{"compound": "hydroxylated β-Ga2O3(010), with 5.8 terminal OH and 5.8 bridging OH per nm²", "system": "Si atom (in Cl5Si2; bonded to 3 Cl and Si) of the adsorbed product of the step O-H* + Si2Cl6 → O-Si(SiCl3)Cl2* + HCl (SiCl3 = trichlorosilyl), coverage 0.73 per nm²", "method": "r2SCAN ΔSCF on r2SCAN+rVV10 geometries", "remark": "not checked against measurements; the product may have lower forms", "core-level Si 2p3/2 binding-energy shift (relative to Si bonded to 3 Cl and Si in gaseous Si2Cl6) [eV]": -1.55, "initial-state part of the Si 2p3/2 shift (relative to Si bonded to 3 Cl and Si in gaseous Si2Cl6) [eV]": -0.73, "final-state (screening) part of the Si 2p3/2 shift (relative to Si bonded to 3 Cl and Si in gaseous Si2Cl6) [eV]": -0.82}
{"compound": "cluster of 3 Bi atoms on a MoTe2 monolayer", "system": "without surface reaction", "method": "rev-vdW-DF2", "remark": "the same calculation in r2SCAN+rVV10 missed its lab check", "energy of the heaped or upright form less the flat-lying form [eV]": 1.01}